Within DFT-r2SCAN, InAg3 (space group Pmmm) is found to have a density of states within about 0.2 eV of the Fermi level of 0.282 states/eV per atom, a mean Fermi velocity of 11.80 10⁵ m/s, a Drude plasma energy (mean over directions) of 8.299 eV and a resistivity times mean free path, ρλ (mean over directions) of 9.554 10⁻¹⁶ Ω m².
Within HSE12s, Na$_2$AuCoO$_4$ (space group Cm) ((100) in-plane biaxial strain of -0.75%) is found to have a magnetic moment of 0.00 μB/atom.